First-principles data

DFT (LDA) predicts that Hf6MoCu (Pmmm) has a N(E) within ~0.2 eV of EF of 1.063 states/eV per atom.
HSE12s gives RbCuMnTe2 (I-4m2) (-1.2% [001] uniaxial strain) a maximum local spin moment of 4.540 Bohr magnetons.